Calculated properties

Task: estimate the r²SCAN+rVV10 result for the band of the Si-O stretch of O bonded to Hf and Si (mixed with the antisymmetric Hf-O stretch of O bonded to Hf and Si; the lower in wavenumber of 2 such; one mode per cell) at the reacting site after the step Hf-O-H* + SiCl4 → Hf-O-SiCl3* + HCl (earlier: HfCl4 binds at O-H and loses Cl as HCl, then H2O replaces the grafted group's Cl with OH, releasing HCl (three times)) on α-cristobalite SiO2(101) with 4.9 single silanols per nm² (1.6 nm² cell) (remark: the product may have lower forms).
Answer: mean length of the bonds involved in the stretch 1.603 Å, Cartesian interatomic force constant along the bond 28.5 eV/Å² and relative contribution of the named vibration to the band 71 %

Q: What does r²SCAN+rVV10 give for the band of the Ge-Si stretch of SiH3 bonded to Ge (mixed with the motion of the slab's own bonds; one mode per cell) at the reacting site after the step SiH4(g) → SiH3* + H* (at two bonded surface atoms (bare Ge and bare Ge)) on (110)-oriented silicon with hydrogen surface termination outside the reaction site (1.3 nm² supercell) (remark: the product may have lower forms)?
A: The mean length of the bonds involved in the stretch is 2.386 Å and the Cartesian interatomic force constant along the bond is 8.1 eV/Å².